Calculated properties

crystal & space group & functional & volumetric cohesive energy from auxiliary-field quantum Monte Carlo [eV/Å³] \\
\hline
Be2GeSiP4 & I-4 & derived from r²SCAN and from AFQMC on cohesion (with the RPA's size correction) & 0.2434 \\